First-principles data

According to PBEsol, Na2CdGeSe4 in I-4 has an elastic constant C33 of 20.86 GPa, an elastic constant C44 of 12.43 GPa, a Poisson's ratio from the Hill-averaged bulk and shear moduli of 0.391, an isotropic aggregate VP of 2.803 km s⁻¹, a shear sound speed (polycrystalline) of 1.186 km s⁻¹ and a Debye temperature from elastic wave velocities of 131.3 K.

At the HISS level, Pb2 Se1 Te1 in #25 (+1.6% uniaxial strain along [010]) shows a softest optical mode frequency at q = 0 (negative if unstable) of -57.62 cm⁻¹.

At the GFN1-xTB (tight binding) level, PdCo3Si4 (palladium cobalt silicide) in #146 shows an atomic volume of 12.3 Å³ per atom.

According to HSE06, MgCd4O5 (magnesium cadmium oxide) in #87 has a calculated direct gap Eg,dir of 2.610 eV.

According to PBEsol, K2CaCdSb2 (potassium calcium cadmium antimonide) in #115 (remark: without LO-TO splitting) has an ω_max(Γ) of 209 cm⁻¹.

According to HSE06, Sc2NbB6 (scandium niobium boride) in #191 (remark: doubtful: it includes the strain energy of another functional's geometry) has a formation energy per atom of -0.98 eV atom⁻¹.

At the r2SCAN level, Sc2 Si1 Te1 in #160 shows a formation energy per atom of -1.02 eV atom⁻¹.

At the OFR2 level, Heusler VRu2Si (at 7.5 GPa) (remark: not the ground state) shows an atomic volume of 12.4 Å³ per atom.

At the BEEF-vdW level, Cu2Ti in Cmcm shows an atomic volume of 13.7 Å³ per atom.

At the HSE06 level, LaLu2Zn in P4mm shows a formation energy per atom of -0.13 eV atom⁻¹.

According to PET-OMAD-S (machine-learned potential), Sr2CaSe3 in P-3m1 has an arithmetic mean of the Voigt and Reuss shear moduli of 28.46 GPa, an aggregate Young's modulus Y (VRH) of 70.66 GPa, an elastic constant C11 of 81.45 GPa, an elastic constant C12 of 24.30 GPa, an elastic constant C13 of 31.38 GPa and an elastic constant C33 of 73.01 GPa.

At the r2SCAN+SOC level, the Ru-Ga-Al compound RuGa2Al6 in #189 shows a formation energy per atom of -0.21 eV atom⁻¹.

According to r2SCAN0+SOC, Mg1 P3 Sb1 Sn2 Zn1 in #1 has an atomic volume of 25.5 Å³ per atom.

According to AM05, manganese thiochromite (MnCr2S4) in #2 (on the lattice of MnCr2Se4) has a magnetization M of 0.00 μB/atom. When unstrained MnCr2S4 (spinel, Fd-3m) is measured, the saturation moment per atom is 0.186 μB (low temperature, canted Mn sublattice).

At the PBEsol level, As1 Nb1 P1 Ta1 in #7 (+1.5% biaxial strain in the (010) plane) shows an atomic volume of 16.7 Å³ per atom.

According to r2SCAN, Ba2ReH7 (barium rhenium hydride) in #8 (+1.6% biaxial strain in the (001) plane) has a calculated direct gap Eg,dir of 1.919 eV.

At the LDA level, Nb2RuZn in P4/mmm shows a near-Fermi-level density of states (DOS, window half-width ≈ 0.4 eV) of 0.754 states/eV per atom.

At the MACE-MPA-0 (machine-learned potential) level, BaY2Se3 (barium yttrium selenide) in #164 (on the lattice of BaLa2Se3) (remark: without LO-TO splitting) shows an ω_max(Γ) of 150 cm⁻¹.

At the r2SCAN level, MgV2Rh3 in P4/mmm shows a directionally averaged resistivity–mean free path product of 9.696 10⁻¹⁶ Ω m², a bulk resistivity × MFP, basal plane of 9.881 10⁻¹⁶ Ω m² and a ρ0λ along c of 9.347 10⁻¹⁶ Ω m².

According to rev-vdW-DF2, PdSnSe4 (palladium tin selenide) in #12 has a formation energy per atom of -0.30 eV atom⁻¹.

At the HSE06 level, the Nb-Fe compound Nb5Fe in #123 (-0.8% biaxial strain in the (001) plane) shows a near-Fermi-level density of states (DOS, window half-width ≈ 0.2 eV) of 0.799 states/eV per atom, a spin polarization P close to the Fermi level of 8.59 %, a maximum spin magnetic moment on a single atom of 2.810 μB, a strain energy of 1.084 meV atom⁻¹ and an average in-plane stress (σxx + σyy)/2 (tensile > 0) of -1.530 GPa.

According to HSE06, Mg2ZnC3N6 in C2/m (remark: doubtful: it includes the strain energy of another functional's geometry) has a mixing enthalpy with respect to R-3m MgCN2 and R-3m ZnCN2 of 0.131 meV atom⁻¹.

At the PBEsol level, C3 Hf1 N3 V5 in #156 (remark: doubtful: two programs disagree under PBEsol) shows a formation energy per atom of -0.80 eV atom⁻¹.

According to LDA, Nb4AlSiN2 in P-6m2 has a near-Fermi-level density of states (DOS, window half-width ≈ 0.2 eV) of 0.396 states/eV per atom.

At the PET-OMat-S (machine-learned potential) level, As1 Cu2 Ni2 P1 in #99 (remark: without LO-TO splitting) shows an ω_max(Γ) of 343 cm⁻¹.

At the r2SCAN level, the Mg-Y-Au-Cu compound MgYAuCu in #216 shows a calculated density of 7.997 g cm⁻³, a mean NN distance of 2.932 Å, a lattice parameter a of 6.771 Å and an avg. NN distance at the Au site (8 neighbors) of 2.932 Å.

At the r2SCAN+rVV10 level, Se4 Sr5 Te1 in #87 (remark: doubtful) shows a CBM effective mass of 0.38 m₀.

According to PBEsol, sodium zinc arsenate (NaZnAsO4) in #82 has an atomic volume of 14.4 Å³ per atom.

According to PBEsol, Ge2 Ir1 La1 Sn1 in #107 (remark: without LO-TO splitting) has an ω_max(Γ) of 253 cm⁻¹.

According to LDA, Br1 I2 Sc1 in #8 has a formation energy per atom of -1.60 eV atom⁻¹.

According to r2SCAN, LaY2Fe3Si6 (lanthanum yttrium iron silicide) in #12 has an average distance from La to its 20 nearest neighbors of 3.413 Å and an average distance from Y to its 20 nearest neighbors of 3.406 Å.

At the PET-OMat-S (machine-learned potential) level, the Fe-Ga compound Fe2Ga3 in #164 shows a bulk modulus K of 102 GPa.